First-principles data

Q: What does r²SCAN give for La3Ni2Zn9 in Immm?
A: The interband imaginary permittivity ε″ at 3 eV is 11 and the interband imaginary permittivity ε″ at 5 eV is 6.9.